Computed values

thermal ALD of Mo on Mo(110) from MoH2(EtCp)2, then HI, then H2, doses: 10 Pa for 2 s then 100 Pa for 10 s then 100 Pa for 10 s, with 5 s purges by a mean-field microkinetic model on optB88-vdW//rev-vdW-DF2 (worse than guessing on published processes) (remark: this model missed its lab check; the precursor already loosens a ligand as it lands; the model has no sink for the precursor's carbon, so any that stays limits growth; no growth of Mo, with solid MoC favoured; that may be false, as this functional puts deposition too far uphill) → net Mo growth per cycle at 100 °C 0.00 atoms/nm², net Mo growth per cycle at 200 °C 0.00 atoms/nm²
baddeleyite-type hafnium dioxide, hafnium-site vacancy, total magnetic moment 1 μB for q = -1 and 0 μB for q = -2, metastable configuration at q = -1 by DD-r²SCAN (remark: one charge is never the lowest (negative U); the host also self-traps holes; from an extrapolated curve; such barriers missed their lab check, and real ones can be far lower) → hole capture barrier E_b (classical, CCD, initial charge state q = -2) 0.14 eV
CoAl (Pm-3m), interstitial B, most stable site, B next to 2 Co and 4 Al by DFT-r2SCAN (remark: run without spin, though r2SCAN would give the crystal moments) → minimum B-Co distance 1.72 angstrom, minimum B-Al distance 2.10 angstrom, d(B–nearest ideal Co site) 1.41 angstrom
polar orthorhombic Hf0.5Zr0.5O2 with Si substituting for 6.25% of the cations, (111) film, 0% epitaxial strain, one Hf15Zr15Si2O64 SQS supercell by DFT (LDA) (remark: not checked against measurements) → ε_r^S (static, mean) 24.7, ε_⊥ (static, normal to the film plane, fixed strain) 25.7, mean optical dielectric constant 5.21, static dielectric constant for E ∥ a (long axis), clamped cell 18.9, static relative permittivity ε_r along the b axis at constant strain 27.4, clamped static relative permittivity along the polar axis c 27.8
the gas-phase reaction PdI2 → PdI + I by CCSD(T)//PBE0-D3(BJ) (remark: not checked against measurements) → bond dissociation enthalpy (BDE) at 298 K 182.5 kJ/mol
gaseous Pd(allyl)(NH2), name: (allyl)(amido)palladium by CCSD(T)//ωB97X-D3(BJ) (remark: not checked against measurements) → IP_vert 7.99 eV, adiabatic IP 7.53 eV, vertical electron affinity 0.11 eV, adiabatic electron affinity 0.60 eV, vertical photodetachment energy of the anion 1.01 eV
Ni adatom on free-standing monolayer InSe by DFT-HSE06 → preferred charge state when the Fermi level lies at the middle of the band gap 1 e, q_max (stable charge states) 1 e, minimum stable defect charge q_min -1 e
wurtzite gallium(III) nitride (P63mc, no. 186), zinc–hydrogen complex (Zn(Ga)–H(i)), C3v-symmetric defect, net charge 0 by RPBE at r²SCAN's lattice → H–N bond length at the defect 1.017 angstrom
ordered Hf0.5Zr0.5O2 (Pc, no. 7), migration of the cobalt interstitial, an ordered alloy, path: the lowest for long-range travel along one line, charge 0 by DFT-HSE06 (remark: a rival form or path lies close; not checked against measurements) → migration volume ΔV_m = ∂E_m/∂P 5.7 Å3
bare Cu(100), ordered monolayer of the thiol C11H24OS (R-SH → RS* + ½ H2, R = 11-hydroxyundecyl), 3.94 molecules per nm², 1 per cell by optB88-vdW on rev-vdW-DF2 geometries (remark: not checked against measurements; noisy by about 0.05 eV) → work function of the bare surface 4.87 eV
Al (Fm-3m), Si-O pair (Si on Al's site and interstitial O), 108-site supercell, 1.88 Å apart, sharing no host neighbours, O beside 3 Al by DFT-r2SCAN → V_rel(pair) − ΣV_rel(isolated defects) -0.3 Å3, largest displacement among the host lattice atoms 0.14 angstrom, partial charge on silicon from Bader analysis -1.02 e, minimum Si-Al distance 2.70 angstrom, distance of the silicon atom from its nominal lattice position 0.21 angstrom, partial charge on oxygen from Bader analysis -1.83 e
Al3Ir intermetallic (P63/mmc, no. 194), Ir_Al-V_Al pair by DFT-PBEsol (remark: the same calculation in r2SCAN missed its lab check on diffusion in compounds; a lower path may exist; a lower form of the defect may exist; the crystal distorts easily, so it may depend on the cell) → basal-plane migration energy 1.09 eV, basal-plane migration barrier relative to the lowest metastable state on the path 0.63 eV, migration barrier along c 2.29 eV
EtOH adsorbed on Si(111), with one Cl on each top Si atom, molecular adsorption, coverage 0.87 nm⁻² by ωB97M-V//r²SCAN+rVV10 (remark: not checked against measurements) → energy of adsorption, negative when adsorption is favorable -0.25 eV
NF3 adsorbed on bare monoclinic ZrO2(-111), coverage 0.75 per nm², reacted: split into NO (with O from the surface, unbound) and 3 × F (on Zr), 3 F-N bonds opened by rev-vdW-DF2//r²SCAN+rVV10 (remark: not checked against measurements; other products may be lower) → reactive adsorption energy E_ads vs. gas-phase adsorbate (more negative = stronger binding) -5.67 eV
aqueous conversion of [TiO(C2H4NO2)(OH)3(H2O)]²⁻ (distorted octahedral, singlet, ligand bound by 1 amine N) to [TiO(C2H4NO2)(OH)3]²⁻ (trigonal bipyramidal, singlet, ligand bound by 1 amine N), balanced by liquid water; ligand, in any protonation state: glycinate by r²SCAN-D4/SMD//B3LYP-D4 with no outer waters (remark: not checked against measurements) → ΔG°(25 °C) -8.6 kJ/mol
Nb(CH3)Cl2* → NbCl2* + CH3* on Si-terminated NbSi2(10-12) by RPBE//rev-vdW-DF2 (remark: this method puts whole depositions too far uphill; the surface itself rearranges) → ΔE_rxn (species adsorbed separately) -0.10 eV
gaseous Y(NH2), name: amidoyttrium by CCSD(T)//ωB97X-D3(BJ) (remark: not checked against measurements) → IP_vert 6.18 eV, adiabatic IP 6.16 eV
aqueous-phase H3O⁺-promoted hydrolysis of the Si–O linkage in a Si(NHSiH3)(OSiH3)(OH)-OSiH3 cluster representing silicon oxynitride, 3 additional explicit H₂O, etchant at 1 mol L⁻¹, associative reaction path by ωB97M-V/C-PCM//B3LYP-D4 (remark: this method missed its lab check; in ωB97M-V/SMD it lies below a neighboring minimum, so is no barrier from that side) → G(TS2) − G(separated reactants) for H transfer at 25 °C 41.2 kJ/mol
InGaZnO4 in a low-density amorphous state at 5.24 g/cm³, O atom (neighbours Ga at 1.87 Å (which has 4 O), Ga at 1.89 Å (4 O), Zn at 1.96 Å (4 O)), quenched structure 2, no defects, broadening of 1 eV, energy axis shifted so the ZnO peak matches experiment by r²SCAN with a full core hole (remark: not checked against measurements; a learned potential made the glass) → cross section at the 1st of 3 maxima in the O K-edge NEXAFS spectrum 1.19 Mb, O K-edge absorption cross section at the 2nd of 3 peaks 0.70 Mb, O K-edge absorption cross section at the 3rd of 3 peaks 0.69 Mb
clean Ru(0001) surface, reaction Hf(OtBu)4 → C16H35HfO4* + H* (by C-H scission; Hf(OtBu)4 = tetrakis(tert-butoxo)hafnium) at a full inhibitor layer of pyridine (bound by pyridine → pyridine*; 2.5 per nm²), 1.57 nm² periodic slab, gas held at 10 Pa by transition-state theory on rev-vdW-DF2//r²SCAN+rVV10 (remark: not checked against measurements; the inhibitors move aside, over an unknown barrier; with estimated vibrations) → Arrhenius parameter E_a for the rate constant from the adsorbed state at 250 °C 1.71 eV, log10 k_fwd (k_fwd in s⁻¹, adsorbed reactant) at 250 °C -5.1, lg(k_rev/s⁻¹), T = 250 °C 5.8, log10 of the reactive sticking coefficient at 250 °C -17.6
isolated Ru adatom on clean β-Mo2N(001) by RPBE (remark: the same calculation in r2SCAN+rVV10 missed its lab check on barriers) → lowest-barrier direction's hop activation energy 0.831 eV
amorphous oxide of In and Ga in the atomic ratio 1:1, O atom (bonded to 3 Ga; 3.03 Å from the defect) at an O vacancy holding one H (charge +1; as H on metal; the missing O was bonded to 1 In and 2 Ga; nearest metals Ga at 1.8 Å, Ga at 2.2 Å, In at 2.5 Å, Ga at 2.8 Å and In at 3.6 Å) by DFT-r2SCAN (remark: not checked against measurements; a learned potential made the glass; without the cell's charged background, about 0.2 eV higher per unit of positive charge; with the core hole its sign may differ) → initial-state O 1s binding energy relative to the average for oxygen in the defect-free film 0.20 eV, ΔE_B(O 1s, initial state) with respect to the same site in the defect-free cell -0.16 eV
Σ3 (111)[1-10] symmetric tilt grain boundary of CsCl-structured NiAl with substitutional Mn on Al sites, 3.52 at/nm² of solute by DFT-PBEsol → Mn solute magnetic moment 3.45 μ_B
wurtzite AlN with Sr on 8.33% of the cation sites and Ti on 8.33% of the cation sites, stress-free, one quasi-random Al40Sr4Ti4N48 cell by DFT (LDA) (remark: the same calculation in HSE06 missed its lab check) → calculated energy band gap (counting any defect levels) 1.60 eV
4H-SiC (P63mc) doped with 3.8×10²⁰ cm⁻³ As (0.781% of the Si sublattice), ordered array of neutral impurities on quasi-cubic (k) sites, 4 nearest-neighbor C, pure host's r2SCAN lattice, local symmetry 3m, spin-orbit coupling neglected by LAK on r²SCAN geometries (remark: the same calculation in HSE06 missed its lab check; another form is close in energy, and other methods may prefer it) → optical effective mass of the conduction electrons 0.449 m_e, ω_p (unscreened) 1.08 eV
one Li atom on a free-standing 1H-MoS2 sheet with an isolated Mo vacancy by r²SCAN+rVV10 (remark: this method missed its lab check) → binding energy at the most stable site, relative to the free atom (positive = bound) 4.50 eV, E_TS (through-sheet penetration, free atom = 0) -3.83 eV, relative energy of the deepest site (zero: Li atom in its bulk) -2.88 eV, energy change on moving one Li atom from the bulk to the transition state for crossing the sheet -2.21 eV, energy of the lowest-energy site referenced to the adatom on the pristine sheet -2.59 eV, relative energy of the pass-through transition state (zero: adatom on pristine sheet) -1.92 eV
gaseous In(OH)2, name: dihydroxoindium by ωB97M-V//ωB97X-D3(BJ) → weight of In-centered 5s orbitals in the relaxed anion's excess-electron orbital 47 %, weight of O-centered 2p orbitals in the relaxed anion's excess-electron orbital 27 %, weight of In-centered 5p orbitals in the relaxed anion's excess-electron orbital 18 %, fraction of the relaxed anion's excess-electron orbital outside the occupied free-atom shells 6 %, root-mean-square orbital radius r_rms of the excess electron (relaxed anion) 2.0 angstrom
amorphous Si3N4 with 4.3 NH2 and 4.3 NH per nm², bis(cyclopentadienyl)ruthenium adsorbed, 1.16 nm² cell by rev-vdW-DF2//r²SCAN+rVV10 (remark: not checked against measurements; one patch of a glass that a learned potential made; the slab has a lower form) → energy change on adsorption of the intact molecule (negative if bound) -0.70 eV
molecule of O2 occupying an interstice in an amorphous oxide of In and Ga in the atomic ratio 1:2, cavity-adjacent site, triplet η¹-O2 on In when q = 0, r(In–O) = 2.48 Å, terminal O not metal-coordinated by DFT-r2SCAN (remark: a learned potential made the glass; not checked against measurements, and a related check on crystals missed; one site in one model) → trap depth E_c − E_t (2−/0) 0.60 eV, trap depth E_c − E_t (−/0) 0.63 eV, trap depth E_c − E_t (2−/−) 0.57 eV
the reaction CH2NH* → CHNH* + H* on Si-terminated tetragonal WSi2(112) by RPBE//rev-vdW-DF2 → forward barrier E_a,fwd, referenced to the adsorbed reactant 1.16 eV, transition-state energy referenced to the vapor-phase reactant -0.04 eV
gas-phase dissociative ionization e⁻ + AsH2(SiMe3) → AsH2 + SiMe3⁺ + 2 e⁻ by r²SCAN-D4//ωB97X-D3(BJ) (remark: not checked against measurements) → E_th (thermochemical, 0 K) 9.10 eV
Hf-doped wurtzite Zn0.67Mg0.33O with Hf on 2.08% of cation sites and charge-compensating vacancies on 2.08% of cation sites, zero stress, one Zn30Mg16HfO48 special quasirandom structure (SQS), single-domain by r²SCAN+rVV10 → clamped-ion piezoelectric constant e33 -0.41 C m⁻², ion-relaxation contribution to e33 2.34 C m⁻², clamped-ion C33 282 GPa